gaseous HfCl4(SMe2), name: tetrachloro(dimethyl sulfide)hafnium
functional: ωB97X-D3(BJ)
minimum Hf–Cl distance between central atom and ligand: 2.340 angstrom
longest centre–ligand distance r_max(Hf–Cl): 2.351 angstrom
Hf–S interatomic distance: 2.738 angstrom
smallest angle subtended at hafnium by two bonded chlorine atoms: 99 °
largest Cl–Hf–Cl bond angle: 121 °
smallest angle subtended at hafnium by its chlorine and sulfur neighbours: 79 °

gaseous HfCl3(Me-amd)⁻, doublet, anion of: trichloro(N,N'-dimethylacetamidinato)hafnium
functional: ωB97X-D3(BJ)
minimum Hf–Cl distance between central atom and ligand: 2.405 angstrom
longest centre–ligand distance r_max(Hf–Cl): 2.455 angstrom
Hf–N distance (center to ligand): 2.077 angstrom
smallest angle subtended at hafnium by two bonded chlorine atoms: 95 °
largest Cl–Hf–Cl bond angle: 107 °
smallest angle subtended at hafnium by its chlorine and nitrogen neighbours: 90 °

gaseous HfCl3(NC4H8)⁻, doublet, anion of: trichloro(pyrrolidino)hafnium
functional: ωB97X-D3(BJ)
minimum Hf–Cl distance between central atom and ligand: 2.438 angstrom
longest centre–ligand distance r_max(Hf–Cl): 2.452 angstrom
Hf–N interatomic distance: 2.039 angstrom
smallest angle subtended at hafnium by two bonded chlorine atoms: 97 °
largest Cl–Hf–Cl bond angle: 140 °
smallest angle subtended at hafnium by its chlorine and nitrogen neighbours: 96 °